First-principles data

Task: estimate the GW (G0W0@r2SCAN) result for Mg3HgZnS5 (R3m) (on the lattice of Cd3HgZnS5).
Answer: calculated band-gap energy 2.2 eV

Task: estimate the hybrid DFT (HSE06) result for KAuCdS2 (P2/c) (-0.5% uniaxial strain along [100]).
Answer: calculated minimum direct band gap 3.492 eV, hole eff. mass (directional harmonic avg.) 0.906 m0, energy relative to the unstrained structure 0.416 meV atom⁻¹ and longitudinal stress in uniaxial tension (+) or compression (−) -0.129 GPa